{"compound": "a-InGaZnO4 model prepared by cooling at 270 K/ps", "system": "O atom (of a hydroxyl; neighbours Ga at 1.93 Å (which has 4 O), Zn at 2.00 Å (4 O), Ga at 2.29 Å (5 O); H at 0.968 Å; 0.97 Å from the defect) at interstitial H (charge +1; as a hydroxyl; nearest metals Ga at 2.5 Å, Zn at 2.5 Å, Ga at 2.7 Å, Ga at 3.4 Å and In at 3.4 Å)", "method": "HSE06 ΔSCF on r2SCAN geometries", "remark": "a learned potential made the glass; without the cell's charged background, about 0.2 eV higher per unit of positive charge", "core-level O 1s binding-energy shift (relative to its element's mean in the defect-free film) [eV]": 2.49}
{"compound": "MIM capacitor with TiN(001) electrodes, amorphous HfO2 and amorphous SiO2 dielectrics and 1.7 added O per nm²", "system": "O atom (bonded to 2 Hf at 2.09 to 2.31 Å, 1 Ti at 2.19 Å and 1 La at 2.34 Å; bonded to the added La; 2.1 Å into the amorphous HfO2 from the electrode's outer plane) at La on Hf's site (2.9 Å into the amorphous HfO2 from the electrode's outer plane) in a stack", "method": "LAK ΔSCF on r2SCAN geometries", "remark": "atoms' shifts narrowly missed their lab check; one small model of the interface; includes a wider rearrangement of the stack; the shift's zero is unsure by a few tenths of an eV", "core-level O 1s binding-energy shift (relative to the mean line 3 to 5.5 Å from the metal in the amorphous HfO2 without the defect) [eV]": -0.77}
{"compound": "model 2 of the SiO2/Si(001) interface", "system": "O atom (bonded to 2 Si at 1.57 to 1.81 Å with an angle of 158°; 2.2 Å from the defect's centre; 2.1 Å into the amorphous SiO2 from the interface) at interstitial H (charge -1; 3.8 Å into the amorphous SiO2 from the interface) in a stack", "method": "PBEsol ΔSCF on HSE06 geometries", "remark": "atoms' shifts narrowly missed their lab check; one small model of the interface", "core-level O 1s binding-energy shift (relative to the same atom without the defect) [eV]": -2.53, "initial-state part of the O 1s shift (relative to the same atom without the defect) [eV]": -2.26, "final-state (screening) part of the O 1s shift (relative to the same atom without the defect) [eV]": -0.27}
{"compound": "In-Ga-Zn oxide (amorphous, 5:1:6 metal atomic ratio)", "system": "O atom (of a hydroxyl; neighbours Ga at 2.05 Å (which has 5 O), Zn at 2.12 Å (5 O), In at 2.22 Å (5 O); H at 0.984 Å; 0.98 Å from the defect) at interstitial H (charge +1; as a hydroxyl; nearest metals Zn at 2.6 Å, Ga at 2.7 Å, Zn at 2.8 Å, Zn at 2.8 Å and In at 2.9 Å)", "method": "r2SCAN ΔSCF", "remark": "a learned potential made the glass; without the cell's charged background, about 0.2 eV higher per unit of positive charge", "core-level O 1s binding-energy shift (relative to its element's mean in the defect-free film) [eV]": 2.09}
{"compound": "In-Ga-Zn oxide (amorphous, 4:2:3 metal atomic ratio)", "system": "O atom (of a hydroxyl; neighbours Zn at 2.02 Å (which has 3 O), Zn at 2.06 Å (5 O), In at 2.29 Å (5 O); H at 0.978 Å; 0.98 Å from the defect) at interstitial H (charge -1; as a hydroxyl; nearest metals Zn at 2.3 Å, Zn at 2.3 Å, Zn at 2.5 Å, In at 2.7 Å and In at 3.1 Å)", "method": "HSE06 ΔSCF on r2SCAN geometries", "remark": "a learned potential made the glass; it may ionize in a larger cell; metals trap two of the electrons, and in HSE06 such forms are almost never as stable as charge +1; without the cell's charged background, about 0.2 eV higher per unit of positive charge", "core-level O 1s binding-energy shift (relative to its element's mean in the defect-free film) [eV]": 1.35}
{"compound": "clean Ru(0001)", "system": "O atom (in C13H17HfO; bonded to C and Hf, and to Ru of the surface) of reacted Hf(MeCp)2Me(OMe) (split into C13H17HfO (on Ru) and CH3 (on Ru)), θ = 0.63 nm⁻²", "method": "PBEsol ΔSCF on r2SCAN+rVV10 geometries", "remark": "not checked against measurements; other products may be lower", "core-level O 1s binding-energy shift (relative to O bonded to C and Hf in gaseous Hf(MeCp)2Me(OMe), after adding the adsorbate-free surface's work function) [eV]": 0.36}
{"compound": "clean Ir(111)", "system": "O atom (bonded to H and C, and to Ir of the surface) of intact adsorbed EtOH, θ = 0.98 nm⁻²", "method": "PBEsol ΔSCF on r2SCAN+rVV10 geometries", "remark": "not checked against measurements", "core-level O 1s binding-energy shift (relative to O bonded to H and C in gaseous EtOH, after adding the adsorbate-free surface's work function) [eV]": -0.53}
{"compound": "hafnon (HfSiO4)", "system": "V_{O}, charge +2, atom: O with 2 Si at 1.65 to 1.76 Å and 1 Hf at 2.29 Å, 4.2 Å from the defect", "method": "PBEsol ΔSCF on r2SCAN geometries", "remark": "such values missed their lab check", "core-level O 1s binding-energy shift (relative to the perfect crystal) [eV]": 1.69}
{"compound": "amorphous In3GaZn2O8 with an amorphous HfO2 overlayer", "system": "O atom (bonded to 1 Ga at 1.91 Å, 1 In at 2.16 Å and 1 Hf at 2.27 Å; 2.9 Å from the defect's centre; 2.1 Å into the amorphous In3GaZn2O8 from the interface) at N on O's site with added H (charge 0; 2.4 Å into the amorphous In3GaZn2O8 from the interface) in a stack", "method": "r2SCAN ΔSCF on HSE06 geometries", "remark": "atoms' shifts narrowly missed their lab check; one small model of the interface; a lower structure may be missing", "core-level O 1s binding-energy shift (relative to the mean line inside the amorphous In3GaZn2O8 without the defect) [eV]": -0.15}
{"compound": "In-Ga-Zn oxide (amorphous, 1:4:1 metal atomic ratio)", "system": "O atom (of those within 4 Å) whose 1s level changes most at interstitial H (charge -1)", "method": "HSE06 ΔSCF on r2SCAN geometries", "remark": "not checked against measurements; a learned potential made the glass; without the cell's charged background, about 0.2 eV higher per unit of positive charge; some sites include a lasting rearrangement of the glass; most sites probably have a lower form", "core-level O 1s binding-energy shift (relative to its element's mean in the defect-free film, mean over 8 sites) [eV]": -0.52, "core-level O 1s binding-energy shift (relative to its element's mean in the defect-free film, lowest of 8 sites) [eV]": -1.08, "core-level O 1s binding-energy shift (relative to its element's mean in the defect-free film, highest of 8 sites) [eV]": 0.29}
{"compound": "SiO2/4H-SiC structure (polar faces) after nitridation", "system": "O atom (bonded to 3 Si at 1.82 to 1.86 Å; 4.2 Å from the defect's centre; 1.0 Å into the amorphous SiO2 from the interface at the Si face (0001) of 4H-SiC) at an O vacancy (charge +2; 3.0 Å into the amorphous SiO2 from the interface at the Si face (0001) of 4H-SiC) in a stack", "method": "PBEsol ΔSCF on HSE06 geometries", "remark": "atoms' shifts narrowly missed their lab check; one small model of the interface; not converged with the cell's size", "core-level O 1s binding-energy shift (relative to the mean line inside the amorphous SiO2 without the defect) [eV]": 1.80, "initial-state part of the O 1s shift (relative to the mean line inside the amorphous SiO2 without the defect) [eV]": 3.02}
{"compound": "hexagonal La2O3", "space_group": "#164", "system": "Zn_{La}, charge -1, atom: O with 1 Zn at 2.14 Å and 4 La at 2.32 to 3.22 Å, 2.1 Å from the defect", "method": "PBEsol ΔSCF on r2SCAN geometries", "remark": "such values missed their lab check", "core-level O 1s binding-energy shift (relative to the same site in the perfect crystal) [eV]": 0.00, "core-level O 1s binding-energy shift (relative to the mean over O's sites in the perfect crystal) [eV]": 0.13}
{"compound": "(001) silicon with Al2O3 over an interlayer of SiO2", "system": "O atom (bonded to 2 Al at 1.70 to 1.73 Å with an angle of 151°; 1.2 Å into the amorphous Al2O3 from the SiO2/Al2O3 interface nearest the channel's upper face) in a stack", "method": "HSE06 ΔSCF", "remark": "atoms' shifts narrowly missed their lab check; one small model of the interface; includes this model's interface dipole", "core-level O 1s binding-energy shift (relative to the mean line inside the amorphous SiO2 on the channel's upper face) [eV]": -0.91}
{"compound": "clean NiSi(010) (Pnma setting, b the shortest axis)", "system": "O atom (bonded to Mo, and to Si of the surface) of intact adsorbed MoOCl4, θ = 0.89 nm⁻²", "method": "PBEsol ΔSCF on r2SCAN+rVV10 geometries", "remark": "not checked against measurements; the thin slab distorts; the surface is metastable, as it has a lower form; at best metastable, as a reacted form is lower", "core-level O 1s binding-energy shift (relative to O bonded to Mo in gaseous MoOCl4, after adding the adsorbate-free surface's work function) [eV]": -3.64}
{"compound": "amorphous Ga-Zn oxide (Ga:Zn = 1:1)", "system": "O atom (of a hydroxyl; neighbours Ga at 1.83 Å (which has 4 O), Zn at 2.00 Å (4 O); H at 1.035 Å; 1.04 Å from the defect) at interstitial H (charge +1; as a hydroxyl; nearest metals Ga at 2.3 Å, Zn at 2.3 Å, Ga at 2.4 Å, Ga at 2.6 Å and Zn at 2.8 Å)", "method": "r2SCAN ΔSCF", "remark": "a learned potential made the glass; without the cell's charged background, about 0.2 eV higher per unit of positive charge", "core-level O 1s binding-energy shift (relative to its element's mean in the defect-free film) [eV]": 1.05}
{"compound": "TiN(001)/monoclinic HfO2(010)/TiN(001) capacitor with excess oxygen (3.7 atoms/nm²)", "system": "O atom (bonded to 3 Hf at 2.00 to 2.08 Å; 3.1 Å from the defect's centre; 4.4 Å into the monoclinic HfO2(010) from the electrode's outer plane) at interstitial O (1.7 Å into the monoclinic HfO2(010) from the electrode's outer plane) in a stack", "method": "LAK ΔSCF on r2SCAN geometries", "remark": "atoms' shifts narrowly missed their lab check; one small model of the interface; includes a wider rearrangement of the stack; the shift's zero is unsure by a few tenths of an eV", "core-level O 1s binding-energy shift (relative to the mean line 3 to 5.5 Å from the metal in the monoclinic HfO2(010) without the defect) [eV]": -0.15}